Simulation summary

polar orthorhombic (Pca21) Hf0.5Zr0.5O2 with La on 6.25% of the cation sites and compensating vacancies on 1.56% of the O sites, (001) film at 0% biaxial strain, one quasi-random Hf15Zr15La2O63 cell, uniform polarization reversal through the tetragonal structure; DFT (LDA) (remark: the same calculation in r2SCAN+rVV10 missed its lab check; the tetragonal structure is distorted; real films switch at far lower fields); E_c (intrinsic, max. path slope, forward) 9.7 MV/cm; backward-switching intrinsic E_c, from the steepest gradient of the energy–polarization path 7.7 MV/cm
CaSi2 (R-3m), Si vacancy (V_Si), the 6c Si site whose nearest neighbor is Si at 2.38 Å; RPBE + dilute-defect thermodynamics (remark: not checked against measurements); effective E_f of the defect in stoichiometric material at low T 0.75 eV
CH3CH(CH3)CH3 adsorbed on the Ru (10-15) facet; rev-vdW-DF2 (remark: this method missed its lab check); E_ad (negative = bound) -0.74 eV; E_f (vs. CH4(g), H2(g)) 1.16 eV
gas-phase reaction Sn(SiCl3)Cl3 → SnCl3 + SiCl3; PBE0-D3(BJ); length of the Sn-Si bond to the dissociating ligand before dissociation 2.573 Å; total Mayer-Wiberg bond order to the leaving ligand 0.76; relaxed bond stiffness (inverse compliance) of the bond being cleaved 138 N/m; Q_Bader(L), L = leaving ligand, reactant geometry 0.03 e; electronic dissociation energy with fragments kept at their geometries in the reactant 249 kJ mol⁻¹
hydroxylated (101) surface of α-cristobalite SiO2, 4.9 OH nm⁻², all single silanols, reaction O-HfCl3* + HCOOH → O-HfCl2(O2CH)* + HCl (co-reactant's ligand exchange; following O-H* + HfCl4 → O-HfCl3* + HCl; the grafted Hf is bonded to one O and one OH of the surface), 1.63 nm² cell; rev-vdW-DF2//r2SCAN+rVV10 (remark: r2SCAN+rVV10 missed its lab check on barriers; the saddle may be that of another motion); activation energy from the adsorbed state 0.84 eV; ΔE_TS with reactants at infinite separation as reference -0.11 eV; reverse reaction barrier relative to the adsorbed product state 0.04 eV; overall barrier height, largest energy difference between any state and a later, higher one, counting desorption 1.00 eV
Si(110) surface with its remaining dangling bonds terminated by H, reaction PH3(g) → PH2* + H* (dissociative adsorption; PH2 goes to the Si atom and H to the Ge atom) at two bonded surface atoms (bare Si and bare Ge), 1.25 nm² cell; transition-state theory on HSE06-D3(BJ)//r2SCAN+rVV10 with a ωB97M-V cluster correction (remark: r2SCAN+rVV10 missed its lab check on barriers); lg(r/s⁻¹) per free surface site, gas → TS, 1 Torr, 400 °C 2.2; lg(r/s⁻¹) per free surface site, gas → TS, 1 Torr, 600 °C 2.2; lg(r/s⁻¹) per free surface site, gas → TS, 1 Torr, 800 °C 2.2; lg(r/s⁻¹) per free surface site, gas → TS, 1 Torr, 1000 °C 2.3; log₁₀ of the first-order rate constant for reaction from the adsorbed state, in s⁻¹, at 400 °C 5.6; log₁₀ of the first-order rate constant for reaction from the adsorbed state, in s⁻¹, at 600 °C 7.2
single gas-phase pair of neutral Li and Cu atoms, lowest electronic state found, relative to the separate atoms; scalar-relativistic ωB97M-V (remark: not checked against measurements); interatomic potential energy U(r) at r = 1.3 Å 3.074 eV; interatomic potential energy U(r) at r = 1.4 Å 1.558 eV; interatomic potential energy U(r) at r = 1.5 Å 0.470 eV; interatomic potential energy U(r) at r = 1.6 Å -0.321 eV; interatomic potential energy U(r) at r = 1.8 Å -1.307 eV
V2N (P-31m), W migration by the vacancy mechanism, on V's site, paired with a vacancy of V, rich limits set by the pure elements or spontaneous vacancies, ignoring other compounds; optB86b-vdW on r2SCAN geometries (remark: the same calculation in r2SCAN missed its lab check; a lower path may be missing; diffusion in real samples may be far faster); activation energy for diffusion including vacancy formation in the vanadium-rich limit 5.89 eV; activation energy for diffusion including vacancy formation in the nitrogen-rich limit 4.25 eV
[CdCl(OH)(H2O)3](aq), distorted trigonal bipyramidal, singlet; B3LYP-D4/C-PCM with no outer waters; bond distance R(Cd–Cl) 2.454 Å; d(Cd–OH) 2.124 Å; shortest Cd–OH2 bond length 2.397 Å; d_max(Cd–OH2) 2.475 Å
anatase TiO2 co-doped with 1 Al and 1 V on Ti sites per 8 formula units, lowest arrangement found, stress-free, space group P2, the ideal anatase cell's axes a ≤ b; r2SCAN+rVV10 (remark: this method missed its lab check; functionals disagree on whether it's polar; the cell is polar, so this may be a frozen ferroelectric's response); soft TO mode frequency for E ∥ a 54 cm⁻¹; ω_soft (E ∥ b) 54 cm⁻¹; ω_soft (E ∥ c) 54 cm⁻¹; Δε_soft/ε_ion along a 0.22; proportion of the ionic dielectric response along b arising from the soft phonon 0.22; soft-mode dielectric strength normalised to the sum over all polar phonons (E ∥ c) 0.12
bromellite (BeO), interstitial Mo atom (Mo_i); r2SCAN with HSE06 band edges (remark: a lower state may be missing; less sure for a partly filled d or f shell; the host's gap may be too narrow); (+/0) level relative to the valence band maximum 6.25 eV; (+/0) level's depth below the conduction band minimum 3.31 eV; (0/2-) level relative to the valence band maximum 8.22 eV; (0/2-) level's depth below the conduction band minimum 1.35 eV
reaction CrOCl3(g) + e⁻ → CrCl3⁻(g) + O(g); CCSD(T)//ωB97X-D3(BJ) (remark: not checked against measurements; a large triples correction); 0 K thermochemical threshold energy 0.73 eV
Si2ON2 (Cmc21), interstitial Mg atom (Mg_i); hybrid DFT (HSE06); minimum Mg–O interatomic distance in charge state +2 2.14 Å; minimum Mg–O interatomic distance in charge state 0 1.91 Å
the gas-phase dissociation Rh(OH)2⁺ → Rh(OH)⁺ + OH; ωB97M-V//ωB97X-D3(BJ) (remark: not checked against measurements; a ground state's spin is unsure); D(0 K) 2.49 eV
bare W(110), MoCl5 adsorbed on a full inhibitor layer of tris(dimethylamino)(methyl)silane (bound by SiMe(NMe2)3 → SiC5H15N2* + C2H6N*; 1.3 per nm²), 1.48 nm² cell; transition-state theory on r2SCAN+rVV10 (remark: not checked against measurements; the inhibitors move aside, over an unknown barrier; with estimated vibrations); Arrhenius E_des for intact molecular desorption at 400 °C 3.37 eV; log10 of the prefactor of molecular desorption in s⁻¹ at 400 °C 18.7; base-10 logarithm of the rate constant for desorption of the intact molecule in s⁻¹ at 250 °C -13.8; base-10 logarithm of the rate constant for desorption of the intact molecule in s⁻¹ at 400 °C -6.5; base-10 logarithm of the rate constant for desorption of the intact molecule in s⁻¹ at 550 °C -2.0
bimolecular gas-phase abstraction step H + Ga(C2H5)3 → Ga(C2H4)(C2H5)2 + H2; ωB97X-D3(BJ); d(C-H) for the reacting bond of reactant 1 1.10 Å; C-H Mayer BO (reacting bond, reactant 1) 0.97; atomic charge of Ga in the first reactant from Hirshfeld population analysis 0.50 e; q(C) at the reaction center of reactant 1 (Hirshfeld) -0.13 e